Simulation summary

Compound & Space group & System & Functional & Remark & Calculated band gap [eV] \\
\hline
tetragonal F$_{6}$K$_{2}$LaNa & I4/m & - & vdW-DF-cx & - & 6.4 \\
rhombohedral Bi$_{2}$O$_{6}$SnSr & R3 & -2.4% biaxial strain in the (10-10) plane & DD-r2SCANH & doubtful: the cells may differ in a second way, such as a distortion that only some of them made, so their differences needn't come from the stated change & 5.1 \\
ScNiGa & P-62m & - & DFT (LDA) & - & 0.0 \\
tetragonal BaO$_{6}$SnTiZr & P4mm & - & DFT-HSE06 & - & 2.3 \\
Pt5PbP & P4/mmm & -2.4% biaxial strain in the (110) plane & DFT-HSE06 & - & 0.0 \\
HfFeRhIn & F-43m & on the lattice of HfFeRhAl & SCAN & - & 0.0 \\
tetragonal O$_{4}$SbV & I4$_{1}$/a & - & MS-PBEl & - & 1.2 \\
orthorhombic BeCdPb$_{2}$Sn$_{4}$Te$_{8}$ & Fmmm & - & DFT-PBEsol & - & 0.0 \\